First-principles data

1. Pd4Au3Al [I4/mmm]: PET-OMat-S (machine-learned potential) shear modulus (Hill average) 37.14 GPa, Young's modulus (Hill average) 102.9 GPa, elastic constant C11 189.4 GPa, elastic constant C12 110.5 GPa, elastic constant C13 145.1 GPa, elastic constant C33 178.9 GPa